First-principles data

crystal & case & functional & remark & O 1s binding energy (referenced to the vacuum level of the adsorbate-free surface, calibrated to one measured line) [eV] & XPS chemical shift of O 1s from the substrate component [eV] \\
\hline
hydroxylated monoclinic HfO$_2$(001) surface (7.6 bridging OH/nm²) & surface O atom (bonded to 2 Hf, and to Hf of the adsorbate; 0.5 Å below the adsorbate-free surface's top heavy atom; one of 2 alike) beside the adsorbed product of the step O-H* + (O)2HfCl2* → (O)3HfCl* + HCl (earlier: HfCl4 binds at O-H and loses Cl as HCl, then the grafted group loses Cl as HCl to another O-H), adsorbed at a surface density of 0.95 × 10¹⁴ per cm² & HSE06 ΔSCF on r2SCAN+rVV10 geometries & its lab check passed, but had no case like this; the product may have lower forms & 535.32 & 0.01 \\
OH-terminated α-cristobalite SiO$_2$(101) bearing 4.9 single Si–OH groups per square nanometer & surface O atom (bonded to Si, and to Si of the adsorbate; 0.1 Å above the adsorbate-free surface's top heavy atom) beside the adsorbed product of the step O-SiHCl2* + O3 → O-SiCl2(OOOH)* (earlier: SiHCl3 binds at O-H and loses Cl as HCl), adsorbed at a surface density of 0.61 × 10¹⁴ per cm² & PBEsol ΔSCF on r2SCAN+rVV10 geometries & its lab check passed, but had no case like this; the product may have lower forms & 538.29 & 0.35 \\